Computed values

According to r²SCAN with half a core hole, the O atom (of those within 4 Å) whose 1s level changes most at an O vacancy (charge +2) in amorphous In-Ga-Zn oxide (In:Ga:Zn = 2:3:1) (remark: such values missed their lab check; a learned potential made the glass; some sites include a lasting rearrangement of the glass) has a shift of the centroid of the O K-edge absorption (relative to the same atom without the defect, mean over the 7 sites where it's bonded to 1 In and 2 Ga) of -0.05 eV and a shift of the centroid of the O K-edge absorption (relative to the same atom without the defect, mean over the 4 sites where it's bonded to 1 In, 2 Ga and 1 Zn) of -0.28 eV.
According to optB86b-vdW on r²SCAN geometries, vacancy-mediated migration of antimony in Al3Ti [I4/mmm] (substitutional on the Al site, paired with an Al vacancy, chemical potentials limited by the elemental phases or spontaneous vacancy formation, competing compounds neglected) (remark: the same calculation in r2SCAN missed its lab check; an upper bound; diffusion in real samples may be far faster) has an activation energy of diffusion with equilibrium vacancies (Ti-rich) of 2.38 eV and an activation energy of diffusion with equilibrium vacancies (Al-rich) of 2.92 eV.
At the r²SCAN on HSE06 geometries level, tin-site zinc neighboring tin-site tantalum in rutile SnO2 (charge state +1, total spin 1, approximate point group C1) shows a net spin on all the O atoms of 2.03 electrons, a net spin on all the Sn atoms of -0.04 electrons, a net spin on all the Ta atoms of 0.00 electrons and a net spin on all the Zn atoms of 0.01 electrons.
According to RPBE//rev-vdW-DF2, the reaction MoO2(acac)2* → MoO(acac)2* + O* on Mo(321) precovered with 5.4 CO per nm² (1.67 nm² cell, acac: acetylacetonate) (remark: the surface itself rearranges; the layer rearranges into a higher form than its reference, and a lower one may exist) has an activation barrier from the adsorbed reactant of 0.29 eV and an energy of the transition state relative to the gas-phase reactant of -0.88 eV.
According to HSE06 + one-dimensional multiphonon theory, Sb on Zn's site in wurtzite ZnO [P63mc] (net spin 1 μB at charge +2 and 0 μB at charge +1) (remark: one charge is never the lowest (negative U); such values missed their lab check badly, and real capture can be far faster) has a direct multiphonon capture cross-section at 300 K (hole capture at charge +1) of 3.4e-20 cm², a direct multiphonon capture cross-section at 150 K (hole capture at charge +1) of 2.4e-21 cm², a direct multiphonon capture cross-section at 450 K (hole capture at charge +1) of 1.3e-19 cm², a direct multiphonon capture coefficient at 300 K (hole capture at charge +1) of 3.1e-13 cm³/s and an activation energy of the capture cross-section near 300 K (hole capture at charge +1) of 0.09 eV.
At the r²SCAN+rVV10 level, polar o-Hf0.5Zr0.5O2 with 3.12% of the cations replaced by Ba and 1.56% of the O sites left vacant as compensation (polar-phase (001) in-plane lattice, ε∥ = 0%, this phase in its lowest-energy epitaxial orientation, single quasirandom Zr16Hf15BaO63 supercell) (remark: not checked against measurements) shows a shortest edge of the pseudocubic cell of 5.043 Å, a middle edge of the pseudocubic cell of 5.090 Å and a longest edge of the pseudocubic cell of 5.272 Å.
At the r²SCAN+rVV10 level, β-Si3N4(0001) with 6.0 OH and 6.0 NH per nm², after adsorbing 2.7 HF per nm² (1.50 nm² cell) (remark: a rebuilt layer, which a real surface needn't reach; the starting surface has a lower form) shows a highest occupied level of the slab's upper half (relative to vacuum) of -5.42 eV and a lowest unoccupied level of the slab's upper half (relative to vacuum) of -0.83 eV.
At the r²SCAN+rVV10//rev-vdW-DF2 level, the reaction SiH3Cl* → SiH3* + Cl* on Si-terminated tetragonal MoSi2(112) precovered with 6.5 Br per nm² (1.24 nm² cell) (remark: the same calculation in rev-vdW-DF2 missed its lab check on clean surfaces' barriers; the layer has a lower arrangement that the search missed; the barrier may be too high, as the path starts above the reactants' lowest state; the surface itself rearranges; the layer rearranges into a higher form than its reference, and a lower one may exist) shows an energy of the transition state relative to the gas-phase reactant of 1.83 eV and an energy of the transition state less that on the clean surface, both relative to the gas of 1.77 eV.
At the rev-vdW-DF2 level, CO2 on bare θ-phase TaN(0001) terminating in Ta (coverage 1.12 per nm², reacted: split into O (on Ta) and CO (on Ta), 1 C-O bond opened) (remark: the same calculation in r2SCAN+rVV10 missed its lab check; the surface is metastable, as it has a lower form; other products may be lower) shows a reactive adsorption energy from the gas (negative if exothermic) of -5.20 eV.
According to RPBE//rev-vdW-DF2, CH2N adsorbed on Al-terminated NiAl(100) (remark: the same calculation in rev-vdW-DF2 missed its lab check) has a formation energy (against CH4(g), NH3(g) and H2(g)) of 1.17 eV.
At the r²SCAN+rVV10 with HSE06 band edges level, Cl on S's site in Ge4SeS3 [P-1] (an ordered alloy, on the 2i site with 3 Ge neighbours at a mean 2.44 Å) (remark: this method missed its lab check) shows a highest stable charge of 1 e and a lowest stable charge of -1 e.
At the DD-PBE0 on HSE06 geometries level, Al on Si's site in ZrSiO4 [I41/amd] (charge +1, spin 1, about C2 symmetry, nucleus: O with 1 Si at 1.63 Å and 2 Zr at 2.15 to 2.28 Å, 2.78 Å from the atom with the most spin, mean of 2 alike) (remark: a lower, rearranged state exists) shows an isotropic ¹⁷O hyperfine coupling a of -1.73 MHz, an axial ¹⁷O hyperfine coupling b (A∥ = a + 2b) of -2.19 MHz, a quadrupole coupling eQVzz/h of ¹⁷O of -2.55 MHz and a net spin on the atom (in its Voronoi cell) of 0.022 electrons.
At the r2SCAN level, F_O in amorphous In-Zn oxide (In:Zn = 2:1) (4-fold O site, pre-defect distances 1.89/1.98 Å to Zn and 2.15/2.18 Å to In) (remark: a learned potential made the glass; not checked against measurements; one site in one model; one of its charges may have a lower form; includes a lasting rearrangement of the glass; in a larger cell the conduction band may take its electrons) shows a transition level below conduction band (+1/-1) of -1.60 eV.
At the one-shot HSE06 on r²SCAN+rVV10 orbitals and geometries level, a freestanding (100)-oriented film of GeO2 in the α-PbO2 structure (Pbcn, 12 cation layers thick) (bare slab, Miller indices for a 4.3 × 5.3 × 4.8 Å cell) (remark: not checked against measurements; the k-mesh can miss a band edge) shows an electron affinity (from the bulk band edge, mean of both faces) of 6.15 eV.
At the harmonic transition-state theory on r²SCAN+rVV10//rev-vdW-DF2 level, the reaction Ir(EtCp)(CO)2* + O* → Ir(EtCp)(CO)* + CO2* on Ir(111) (remark: the same calculation in rev-vdW-DF2 missed its lab check on barriers; an adsorbate's ring lies on the surface, and has nearly left its metal; only an estimate, as no saddle converged) shows a log10 of the forward rate constant in s⁻¹ (200 °C, per site at unit coverages) of 6.3, a log10 of the forward rate constant in s⁻¹ (300 °C, per site at unit coverages) of 7.6 and a log10 of the forward rate constant in s⁻¹ (400 °C, per site at unit coverages) of 8.6.
At the HISS level, a vacancy on the gallium sublattice neighboring gallium-site zinc in wurtzite GaN (total magnetization (μB): 3 for q = -1, 2 for q = -2) (remark: the spin is unsure; the pair isn't bound at some charges; such values missed their lab check) shows a relaxation energy (charge -1, from the geometry of charge -2) of 0.68 eV, a Huang Rhys factor (charge -1, from the geometry of charge -2) of 16, an effective phonon energy (charge -1, along the -1/-2 configuration coordinate) of 37 meV, a relaxation energy (charge -2, from the geometry of charge -1) of 0.72 eV, a Huang Rhys factor (charge -2, from the geometry of charge -1) of 16 and an effective phonon energy (charge -2, along the -1/-2 configuration coordinate) of 39 meV.